First-principles data

Mg3Li2Au(10-10) surface in P-3m1, No. 164, 8.0 Å thick film; DFT-PBEsol; surface energy 0.89 J/m2
wurtzite ZnO; DFT-HSE06; theoretical band gap 2.51 eV; vs measured: band gap 3.3 eV (298 K)
Co3B(001) surface in Pnma, No. 62, 6.5 Å thick film; PET-OMat-S (machine-learned potential); surface energy 2.67 J/m2
B2 CoAl(110) surface in Pm-3m, No. 221, 7.9 Å thick film; DFT (LDA); density of states within about 0.2 eV of the Fermi level 0.676 states/eV per atom
2H-AlN(10-10) surface, 10.8 Å thick film; DFT-PBE; ionization energy 5.63 eV; vs measured: AlN (P63mc): ionisation energy 9.5 eV (air-exposed epitaxial film, unchanged after sputter and anneal, synchrotron ARUPS)
Nb3Mo4 in C2/m, No. 12; DFT-PBE; energy of formation -0.12 eV/atom
ZrGeO4(100) surface in Cmmm, No. 65, 9.8 Å thick film; DFT-PBEsol; mean distance to the nearest neighbour 1.907 Å; distance between the film's outermost nuclei 9.150 Å; shortest distance between two atoms 1.798 Å
ScS in Immm, No. 71, Zr_Sc, 25% Zr-doped, under -0.75% (110) epitaxial strain; WC; density of states within about 0.4 eV of the Fermi level 0.536 states/eV per atom
Cd2HfO4 in Pbam, No. 55; MACE-MPA-0 (machine-learned potential); bulk modulus 87 GPa
Mg3F2Br4 in I4/mmm; MACE-MPA-0 (machine-learned potential); volume 26.0 Å³/atom
Pd2GeSi in Pmc21, (010) surface, 12.6 Å film; DFT-PBE; surface energy 1.39 J/m2
Sb2Se2Te in R3m, No. 160, sheet, thickness of 2 layers; DFT (LDA) (remark: doubtful); electron affinity 5.17 eV
NiZnSn2(10-10) surface in P-3m1, No. 164, 14.7 Å thick film; DFT-PBE; mean distance to the nearest neighbour 2.577 Å; distance between the film's outermost nuclei 13.22 Å; shortest distance between two atoms 2.525 Å
TaWMo(010) surface in Fmm2, No. 42, 6.9 Å thick film; DFT (LDA) (remark: doubtful: it includes the strain energy of another functional's geometry); surface energy 3.52 J/m2
Ru2Si in Pnma, No. 62; DFT-PBE; density of states within about 0.4 eV of the Fermi level 0.774 states/eV per atom
SnHfGeSiO8 in P2, No. 3; DFT-PBE; mean electron mass 0.32 m_e
Y3Sb2As in Immm; DFT-r2SCAN; density of states within about 0.4 eV of the Fermi level 0.120 states/eV per atom
MgZn2O3 in P21, No. 4, neutral Zn_Mg, vs. pure elements, 24 atoms/cell; MACE-MPA-0 (machine-learned potential); defect formation energy 2.37 eV
LuAlGa2O6 in Cm, No. 8; MACE-MPA-0 (machine-learned potential) (remark: doubtful: the cell and its end members may not have kept one structure); energy of mixing from AlGa3O6 and Lu3AlO6 in the Cm structure 14.38 meV/atom
MgSc2GeO6(010) surface in P21/c, No. 14, 10.6 Å thick film; rigid-ion Morse (force field); surface energy 1.80 J/m2
WTe2, Sb_W in a sheet, 1/12 substitution; DFT-PBE; work function 4.39 eV
Si3GeSn2 in P3m1; DFT-PBE; energy of formation 0.12 eV/atom
GeBiTe2 in R-3m, No. 166, neutral Te_Ge, vs. pure elements, 28 atoms/cell; DFT (LDA) (remark: doubtful: it includes the strain energy of another functional's geometry); defect formation energy 0.31 eV
Hg2MgSeTe2 in I-4m2, (100) surface, 6.9 Å film; DFT-PBE; ionization energy 5.21 eV